Compound & Symmetry & System & Functional & Result \\
\hline
InAl6 & - & (100) film, about 14 Å thick ({221} on the underlying cubic axes), with Zn for the outermost Al & DFT (PBEsol) & work function 4.20 eV \\
scheelite ZrGeO$_{4}$ (001) surface & - & film thickness 7.9 Å & BLYP & ionization potential 7.39 eV \\
Ga2PAs & C2/m & (100) surface, 13.1 Å film & HSE06@PBE & electron affinity 4.11 eV \\
α-Ga2O3 & R-3c & Cd substituting for Ga, 12.5% Cd & DFT (PBEsol) & net spin moment of the cell 0.998 μB; largest spin moment on one atom 0.153 μB \\